Computed values

## SiMe2Cl2 adsorbed on bare Ru(0001), coverage 0.99 per nm², intact
r2SCAN+rVV10 results
remark: at best metastable, as a reacted form is lower in r2SCAN+rVV10
minimum Cl-Ru distance between adsorbate Cl and surface Ru: 2.62 angstrom
largest Δr(Si–Cl) upon adsorption: 0.029 angstrom
largest Δr(Si–C) upon adsorption: -0.011 angstrom